Calculated properties

| Formula | Space group | Theory | Result |
|---|---|---|---|
| ErMn6Sn6 | P6/mmm | r2SCAN meta-GGA | mean Bader effective charge Q_B of Er 1.51 e; mean Bader effective charge Q_B of Mn 0.26 e; mean Bader effective charge Q_B of Sn -0.51 e |
| HfCoCuS₄ | #74 | r2SCAN meta-GGA | mean Bader effective charge Q_B of Cu 0.61 e; mean Bader effective charge Q_B of Co 0.85 e; mean Bader effective charge Q_B of Hf 2.23 e; mean Bader effective charge Q_B of S -0.92 e |
| MoTaSi | #189 | r2SCAN meta-GGA | mean Bader effective charge Q_B of Ta 1.09 e; mean Bader effective charge Q_B of Mo -0.11 e; mean Bader effective charge Q_B of Si -0.99 e |
| FeHfH₃ | #63 | r2SCAN meta-GGA | mean Bader effective charge Q_B of Hf 1.90 e; mean Bader effective charge Q_B of Fe -0.25 e; mean Bader effective charge Q_B of H -0.55 e |
| Au₄Rb₃Fr | #166 | r2SCAN meta-GGA | mean Bader effective charge Q_B of Fr 0.76 e; mean Bader effective charge Q_B of Rb 0.79 e; mean Bader effective charge Q_B of Au -0.78 e |
| ordered Cs₀.₅Na₀.₅ZnBr₃ | #15 | r²SCAN+rVV10 | mean Bader effective charge Q_B of Cs 0.88 e; mean Bader effective charge Q_B of Na 0.87 e; mean Bader effective charge Q_B of Zn 1.02 e; mean Bader effective charge Q_B of Br -0.63 e |
| Nb₁₀Ti₂Ba₆Si₈O₅₁ | #1 | r2SCAN meta-GGA | mean Bader effective charge Q_B of Ba 1.67 e; mean Bader effective charge Q_B of Ti 2.34 e; mean Bader effective charge Q_B of Nb 2.93 e; mean Bader effective charge Q_B of Si 3.34 e; mean Bader effective charge Q_B of O -1.39 e |
| La2Ge3 | Immm | r2SCAN meta-GGA | mean Bader effective charge Q_B of La 1.42 e; mean Bader effective charge Q_B of Ge -0.95 e |